{"compound": "0.25 ML O(hcp)/Ru(0001)-(2×2)", "system": "surface Ru atom (bonded to 9 Ru, and to O and C of the adsorbate; 1.2 Å below the adsorbate-free surface's top heavy atom) beside intact adsorbed COS, coverage 0.99 × 10¹⁴ cm⁻²", "method": "r²SCAN ΔSCF on r²SCAN+rVV10 geometries", "remark": "its lab check passed, but had no case like this; partly dissociated, with a bond stretched by over 18%; at best metastable, as a reacted form is lower", "core-level Ru 3d5/2 binding energy (from the Fermi level, calibrated to one measured line) [eV]": 279.64, "core-level Ru 3d5/2 binding-energy shift (relative to the substrate's own line) [eV]": -0.36, "initial-state part of the Ru 3d5/2 shift (relative to the substrate's own line) [eV]": -0.28, "final-state (screening) part of the Ru 3d5/2 shift (relative to the substrate's own line) [eV]": -0.08}
{"compound": "bare RuAl(110) surface", "system": "surface Ru atom (bonded to 6 Al and 4 Ru, and to C of the adsorbate; 0.1 Å above the adsorbate-free surface's top heavy atom; one of 2 alike) beside intact adsorbed RuCp2, coverage 1.00 × 10¹⁴ cm⁻²", "method": "PBEsol ΔSCF on r²SCAN+rVV10 geometries", "remark": "its lab check passed, but had no case like this; its calibration, in a metal, may not carry over; at best metastable, as a reacted form is lower", "core-level Ru 3d5/2 binding energy (from the Fermi level, calibrated to one measured line) [eV]": 278.68}